compound	space group	case	theory	result	measured
Co5CdIn10	P2/m	-	r2SCAN, harmonic	lowest optical phonon at Γ (negative if imaginary) by r2SCAN 27 cm⁻¹; highest phonon at Γ without the LO shift by r2SCAN 257 cm⁻¹; lowest phonon among the waves that double the cell (negative if imaginary) by r2SCAN -106 cm⁻¹; most imaginary phonon (negative, or 0 if there is none) by r2SCAN -106 cm⁻¹; top of the phonon spectrum by r2SCAN 264 cm⁻¹	-
Zr2BeGeTe	P-6m2	-	r2SCAN+rVV10	net magnetic moment 0.0 μB/atom	-
LuYCo4 (3 1 1) surface	F-43m	-	r2SCAN	surface energy 1.7 J/m2	-
alpha-Hg2MoO4	C2/c	(22-1) surface	r2SCAN	surface energy 0.3 J/m2	-
CoGa(BO3)2	R-3	-	r2SCAN+U	bulk modulus 227 GPa	-
ordered Sn0.25Ge0.75S	R3	-	HSEsol	formation energy -0.3 eV/atom	-
In5As3S3	Pmm2	-	strained cells' stresses (r2SCAN+rVV10)	longitudinal modulus, as AMSET was given it 56 GPa	-
KBeInSiS4	C2	-	r2SCAN with independent particles and HSE06's gap, at long wavelengths	long-wave birefringence by independent particles 0.108; long-wave refractive index by independent particles 2.22	-
CsCrVO3F3	Pnma	temperature: 300	HSE06	share of the heat-carrying phonons' scattering that is by four-phonon collisions at 300 K by the Boltzmann equation in HSE06 10.8 %; free path beyond which half of the heat is carried at 300 K by the Boltzmann equation in HSE06 2.8 nm	-
K2LiVO4	P21/c	-	HSE06	calculated least direct gap 5.68 eV	-
LaSeS	P4bm	-	r2SCAN	bulk modulus 72 GPa	-
TiO2-OI	Pbca	-	r2SCAN+U	bulk modulus 247 GPa	TiO2 (phase not stated): bulk modulus = 214 GPa